When a defect pair of a zinc substitutional on aluminum and a zinc substitutional on aluminum in wurtzite aluminum nitride (P6$_{3}$mc) (charge -1, spin 1/2, about Cs symmetry, nucleus: N with 3 Al at 1.85 to 1.87 Å and 1 Zn at 2.04 Å, 3.12 Å from the atom with the most spin) is calculated with DFT-HSE06, the integrated p spin density inside the atomic PAW sphere is 0.085 electrons.
When a defect pair of a titanium substitutional on hafnium and a fluorine substitutional on oxygen in ferroelectric orthorhombic hafnium oxide (charge +2, spin 1/2, on the O site with 3 Hf at a mean 2.10 Å, about C1 symmetry, nucleus: O with 1 Ti at 2.10 Å, 2 Hf at 2.16 to 2.33 Å and 1 O at 2.23 Å, with the most spin) is calculated with DFT-HSE06 (remark: the electron may be partly the host's own), the integrated p spin density inside the atomic PAW sphere is 0.501 electrons.
When C on Al's site next to Hf on Al's site in alpha-Al2O3 (R-3c) (charge +1, spin 1/2, about C3 symmetry, nucleus: O with 1 C at 1.39 Å and 3 Al at 1.96 to 2.21 Å, 1.39 Å from the atom with the most spin, mean of 3 alike) is calculated with DFT-HSE06 (remark: this charge is never the stable one), the integrated p spin density inside the atomic PAW sphere is 0.038 electrons.